{"formula": "gas-phase EI fragmentation pathway MoF2(OH) + e⁻ → MoF(OH) + F⁺ + 2e⁻", "xc": "B2GP-PLYP-D3(BJ)//ωB97X-D3(BJ)", "remark": "not checked against measurements", "thermochemical threshold at 0 K [eV]": 22.86}
{"formula": "gas-phase EI fragmentation pathway TiCl3(NH3) + e⁻ → TiCl2(NH3) + Cl⁺ + 2e⁻", "xc": "ωB97M-V//ωB97X-D3(BJ)", "remark": "not checked against measurements", "thermochemical threshold at 0 K [eV]": 17.40}
{"formula": "gas-phase dissociative electron attachment e⁻ + GeMeI3 → GeMeI2⁻ + I", "xc": "B2GP-PLYP-D3(BJ)//ωB97X-D3(BJ)", "remark": "not checked against measurements", "thermochemical threshold at 0 K [eV]": -0.36}
{"formula": "the gas-phase ion-pair formation e⁻ + NiOI → NiO⁺ + I⁻ + e⁻", "xc": "r²SCAN-D4//ωB97X-D3(BJ)", "remark": "not checked against measurements", "thermochemical threshold at 0 K [eV]": 8.84}
{"formula": "electron-induced heterolysis WCl3(OH) → WCl3⁺ + OH⁻ in the gas phase", "xc": "r²SCAN-D4//ωB97X-D3(BJ)", "remark": "not checked against measurements; a ground state's spin is unsure", "thermochemical threshold at 0 K [eV]": 10.68}
{"formula": "the gas-phase ion-pair formation e⁻ + LaH(NHMe)2 → La(NHMe)2⁺ (rearranged) + H⁻ + e⁻", "xc": "r²SCAN-D4//ωB97X-D3(BJ)", "remark": "not checked against measurements", "thermochemical threshold at 0 K [eV]": 6.76}
{"formula": "the gas-phase dissociative ionization e⁻ + Sn(OH)2 → Sn(OH)⁺ + OH + 2 e⁻", "xc": "r²SCAN-D4//ωB97X-D3(BJ)", "remark": "not checked against measurements", "thermochemical threshold at 0 K [eV]": 10.84}
{"formula": "the gas-phase ion-pair formation e⁻ + WF5(OSiMe3) → WF4(OSiMe3)⁺ + F⁻ + e⁻", "xc": "r²SCAN-D4//ωB97X-D3(BJ)", "remark": "not checked against measurements", "thermochemical threshold at 0 K [eV]": 9.11}